formula & symmetry & method & result \\
\hline
Ag$_{2}$MgSiS$_{4}$ & Pc, #7 & r²SCAN+rVV10 & computed lowest direct bandgap 2.56 eV \\
MgIn2SnAs4 & I-42m & r²SCAN+rVV10 & computed lowest direct bandgap 0.64 eV; computed SOC-corrected band gap 0.54 eV \\